DFT results

Y3Sc3FeSb2 in Amm2, ε_[010] = -1%, uniaxial | DFT (r2SCAN) | a-axis lattice constant: 4.086 Å | b-axis lattice constant: 13.50 Å | unit-cell parameter c: 7.941 Å | calculated density: 5.315 g/cc | ⟨d_NN⟩: 2.885 Å | minimum first-shell distance around Fe: 2.646 Å
ordered Sn0.25Si0.75O2 in Cmmm | DFT (PBE) | a-axis lattice constant: 6.094 Å | b-axis lattice constant: 6.290 Å | unit-cell parameter c: 5.704 Å | calculated density: 5.027 g/cc | ⟨d_NN⟩: 1.821 Å | minimum first-shell distance around O: 1.774 Å
ordered Zr0.2Ti0.8N in I4/m, -1% isotropic strain within the (001) plane | DFT (r2SCAN) | a-axis lattice constant: 6.758 Å | unit-cell parameter c: 4.355 Å | calculated density: 5.890 g/cc | ⟨d_NN⟩: 2.083 Å | minimum first-shell distance around Ti: 2.063 Å | maximum first-shell Ti–neighbour separation r_max: 2.178 Å
Hf4ZrW3C8 in Cm, +1.2% biaxial strain in the (001) plane | DFT (PBEsol) | a-axis lattice constant: 21.08 Å | b-axis lattice constant: 3.223 Å | unit-cell parameter c: 5.502 Å | calculated density: 12.97 g/cc | ⟨d_NN⟩: 2.221 Å | minimum first-shell distance around W: 2.142 Å
Mg3Hg2ZnTe6 in P3m1 | DFT (PBE) | a-axis lattice constant: 4.596 Å | unit-cell parameter c: 22.59 Å | calculated density: 5.243 g/cc | ⟨d_NN⟩: 2.799 Å
TaWSSe3 in P3m1, +2.25% biaxial strain in the (0001) plane | PBE+D3(BJ) | a-axis lattice constant: 3.391 Å | unit-cell parameter c: 12.45 Å | calculated density: 8.488 g/cc | ⟨d_NN⟩: 2.539 Å | minimum first-shell distance around W: 2.452 Å | maximum first-shell W–neighbour separation r_max: 2.567 Å
TaWTe4 in P-6m2, -2% isotropic strain within the (0001) plane | rev-vdW-DF2 | a-axis lattice constant: 3.532 Å | unit-cell parameter c: 14.11 Å | calculated density: 9.532 g/cc | ⟨d_NN⟩: 2.759 Å | minimum first-shell distance around W: 2.737 Å | maximum first-shell W–neighbour separation r_max: 2.737 Å
PdNiGe2 in Pmn21, ε_[010] = -1.2%, uniaxial | DFT (PBEsol) | a-axis lattice constant: 3.542 Å | b-axis lattice constant: 5.470 Å | unit-cell parameter c: 5.994 Å | calculated density: 8.875 g/cc | ⟨d_NN⟩: 2.406 Å | minimum first-shell distance around Ge: 2.394 Å
Fe3CoNi8 in P2/m | DFT-LDA | a-axis lattice constant: 4.880 Å | b-axis lattice constant: 3.434 Å | unit-cell parameter c: 7.697 Å | calculated density: 9.415 g/cc | ⟨d_NN⟩: 2.424 Å | β (conventional cell): 107.9 °
CoNiCu in Cm, ε_[010] = -1%, uniaxial | DFT (PBEsol) | a-axis lattice constant: 9.148 Å | b-axis lattice constant: 2.435 Å | unit-cell parameter c: 5.955 Å | calculated density: 9.400 g/cc | ⟨d_NN⟩: 2.416 Å | minimum first-shell distance around Co: 2.390 Å
TiWO5 in Amm2, -1.5% isotropic strain within the (010) plane | DFT-LDA | a-axis lattice constant: 3.686 Å | unit-cell parameter c: 12.36 Å
MnCo4Ni3 in P-4m2, +2% uniaxial strain along [001] | DFT (PBE) | a-axis lattice constant: 3.529 Å | unit-cell parameter c: 7.191 Å | calculated density: 8.654 g/cc | ⟨d_NN⟩: 2.484 Å | minimum first-shell distance around Mn: 2.496 Å | maximum first-shell Mn–neighbour separation r_max: 2.562 Å